First-principles data

PBEsol predicts that the Mo1 W5 (110) surface in C2/m (9.0 Å thick) has an electron work function of 4.17 eV.

HSE06 gives the Ag1 Mg3 Sr4 (110) surface in P4/mmm (8.6 Å thick) an electron work function of 2.74 eV.

EV93 gives a (001) thin film of Mg1 Zr1 (slab thickness ca. 10 Å, Miller indices {100} in the underlying cubic lattice, Cd substitution at the outermost Mg positions) an electron work function of 3.09 eV.

MS1 predicts that a (0001) thin film of cobalt (Co) (~10 Å thick) has an electron work function of 4.67 eV.

r2SCAN predicts that the Bi1 Cs1 Sn1 (10-10) surface in P6_3mc (15.8 Å thick) has an electron work function of 2.85 eV.

r2SCAN gives the Ir1 Ni1 Sc1 Y1 (110) surface in F-43m (11.6 Å thick) an electron work function of 3.52 eV.

PBEsol predicts that the (11-20) surface of PtCu4Ga in P-3m1 (6.2 Å film) has an electron work function of 4.94 eV.

LDA gives the Cr1 Ge2 (001) surface in Pnma (12.3 Å thick) an electron work function of 3.66 eV.